First-principles data

Task: estimate the RPBE on rescaled r2SCAN geometries result for H trapped at a vacancy in Ta (space group P42/mnm) (the lowest of the inequivalent Ta sites) (remark: not checked against measurements).
Answer: log₁₀(N_vac/N_host) for a trapped H fraction of 0.5 at T = 100 °C -4.3, log₁₀(N_vac/N_host) for a trapped H fraction of 0.5 at T = 400 °C -2.6 and log₁₀(N_vac/N_host) for a trapped H fraction of 0.5 at T = 800 °C -1.8